| Formula | System | Functional | Remark | Result |
|---|---|---|---|---|
| MoCp2Cl2 adsorbed on Mo(110) precovered with 6.8 Cl per nm² | 1.75 nm² cell | rev-vdW-DF2 | an adsorbed state may be short-lived | closest Cl(ads)–Mo(surf) contact 2.53 Å; longest molybdenum-carbon bond length in the adsorbate 2.39 Å; longest C-C bond length in the adsorbate 1.44 Å; longest molybdenum-chlorine bond length in the adsorbate 2.64 Å |
| SiCl$_4$/Si-terminated Mo$_3$Si(110) with an Mo precoverage of 17.7 nm⁻² | lateral cell area: 1.35 nm² | rev-vdW-DF2 | an adsorbed state may be short-lived; it may split as it lands | closest Cl(ads)–Mo(surf) contact 2.56 Å; longest chlorine-silicon bond length in the adsorbate 2.12 Å |